Compound  Symmetry  Functional  Isotropic shear modulus μ (Hill approximation) [GPa]  VRH Young's modulus [GPa]  Single-crystal elastic constant C11 [GPa]  Single-crystal elastic constant C12 [GPa]  Single-crystal elastic constant C13 [GPa]  Single-crystal elastic constant C33 [GPa]
Ni₈Ga  I4/mmm  PET-OMat-S (machine-learned potential)  80.57  212.4  329.5  93.15  162.4  258.5
Ti₂VPtN  P4/mmm  PET-OMAD-S (machine-learned potential)  88.52  233.1  349.1  129.2  138.6  402.1